compound; space group; system; functional; remark; result; measured
NaSrTa2O6; Cmmm; -; DFT (LDA); -; density of states within about 0.2 eV of the Fermi level 0.169 states/eV per atom; -
BaAl4; I4/mmm; +0.75% [001] uniaxial strain; DFT-r2SCAN; -; "density of states within about 0.2 eV of the Fermi level 0.248 states/eV per atom; energy relative to the unstrained cell 0.353 meV/atom; uniaxial stress, positive in tension 0.737 GPa"; -
VPtSi; F-43m; -; DFT-r2SCAN; -; "density of states within about 0.2 eV of the Fermi level 0.655 states/eV per atom; mean Fermi velocity 1.849 10⁵ m/s; spin polarisation near the Fermi level 100 %; largest spin moment on one atom 1.118 μB"; -
Ti2NbN3; P-3m1; -0.75% [0001] uniaxial strain; BLYP; -; "density of states within about 0.2 eV of the Fermi level 0.492 states/eV per atom; energy relative to the unstrained cell 0.621 meV/atom; uniaxial stress, positive in tension -2.409 GPa"; -
HfNiSi2; P4/mmm; lattice parameters set to TiNiSi2 values; DFT-PBE; -; "density of states within about 0.2 eV of the Fermi level 0.380 states/eV per atom; mean Fermi velocity 5.598 10⁵ m/s; largest spin moment on one atom 0.000 μB"; -
VPtTe4; P2/m; -1.2% biaxial strain in the (001) plane; DFT-PBEsol; -; "density of states within about 0.2 eV of the Fermi level 0.564 states/eV per atom; spin polarisation near the Fermi level 43.89 %; largest spin moment on one atom 1.555 μB; energy relative to the unstrained cell 1.359 meV/atom; mean in-plane stress, positive in tension -0.722 GPa"; -
ThCo2; P6/mmm; -; DFT-PBEsol; doubtful: the average over energy may be far from the value at the Fermi level itself, and can even change the other way; density of states within about 0.2 eV of the Fermi level 1.176 states/eV per atom; -
Fe3Al; Fm-3m; -; DFT-PBE; -; "density of states within about 0.2 eV of the Fermi level 0.886 states/eV per atom; mean Fermi velocity 2.541 10⁵ m/s; spin polarisation near the Fermi level -48.28 %; largest spin moment on one atom 2.403 μB"; ordered moment 2.14 μB (D03, for Fe, the other Fe site, not Fe1)
Ni2Cu2N; P4/mmm; -; r2SCAN+rVV10; doubtful; "density of states within about 0.2 eV of the Fermi level 0.414 states/eV per atom; spin polarisation near the Fermi level -42.42 %"; -
HgMnSi; F-43m; lattice parameters set to AuMnSi values; DFT-r2SCAN; -; "density of states within about 0.2 eV of the Fermi level 0.309 states/eV per atom; mean Fermi velocity 6.746 10⁵ m/s; spin polarisation near the Fermi level -18.48 %; largest spin moment on one atom 4.186 μB"; -
WZrGe2; P4/mmm; under 5 GPa pressure; DFT-r2SCAN; -; "density of states within about 0.2 eV of the Fermi level 0.619 states/eV per atom; mean Fermi velocity 4.568 10⁵ m/s"; -
Si4CSn3; Pm; +3% [010] uniaxial strain; DFT-r2SCAN; -; "density of states within about 0.2 eV of the Fermi level 0.128 states/eV per atom; energy relative to the unstrained cell 5.754 meV/atom; uniaxial stress, positive in tension 2.464 GPa"; -
MoAg; Cmmm; +2.4% biaxial strain in the (010) plane; DFT-PBEsol; -; "density of states within about 0.2 eV of the Fermi level 0.659 states/eV per atom; mean Fermi velocity 5.633 10⁵ m/s; energy relative to the unstrained cell 4.456 meV/atom; mean in-plane stress, positive in tension 1.791 GPa"; -
MnAu2; I4/mmm; -; DFT-PBEsol; -; "density of states within about 0.2 eV of the Fermi level 0.315 states/eV per atom; mean Fermi velocity 8.032 10⁵ m/s; spin polarisation near the Fermi level -1.51 %; largest spin moment on one atom 3.782 μB"; ordered moment 3.04 μB (tetragonal, for Mn, 290 K)
MoTiSe3Te; -; two-dimensional (2D) nanosheet, lattice parameters set to ZrTiSe3Te values; DFT-PBE; -; density of states within about 0.2 eV of the Fermi level 0.685 states/eV per atom; -
PtPdSi2; P21/m; -1% equibiaxial strain in (010); DFT-PBEsol; -; "density of states within about 0.2 eV of the Fermi level 0.221 states/eV per atom; energy relative to the unstrained cell 1.963 meV/atom; mean in-plane stress, positive in tension -2.200 GPa"; -
TiMoGeSi3; C2; -1.5% equibiaxial strain in (001); DFT-PBEsol; -; "density of states within about 0.2 eV of the Fermi level 0.408 states/eV per atom; energy relative to the unstrained cell 6.714 meV/atom; mean in-plane stress, positive in tension -5.179 GPa"; -
HfV3Si4; Pm; -; DFT-PBE; -; density of states within about 0.2 eV of the Fermi level 0.775 states/eV per atom; -
PdNiGe2; Pmn21; +4.5% [001] uniaxial strain; DFT-PBE; -; density of states within about 0.2 eV of the Fermi level 0.309 states/eV per atom; -
Si2CGe; P-4m2; +1% biaxial strain in the (001) plane; WC; -; density of states within about 0.2 eV of the Fermi level 0.173 states/eV per atom; -
Hf3Co3GeSi2; P-6; -; DFT-r2SCAN; -; density of states within about 0.2 eV of the Fermi level 0.615 states/eV per atom; -
TiMoSi2; Pmmm; -; PW91; -; "density of states within about 0.2 eV of the Fermi level 0.551 states/eV per atom; mean Fermi velocity 4.769 10⁵ m/s"; -
Ba2HfTe4; I4/mmm; +1.6% equibiaxial strain in (001); DFT-PBE; doubtful; density of states within about 0.2 eV of the Fermi level 0.094 states/eV per atom; -
LaRu3Si2; P6/mmm; +1.5% uniaxial strain along [0001]; DFT-PBEsol; -; density of states within about 0.2 eV of the Fermi level 0.921 states/eV per atom; -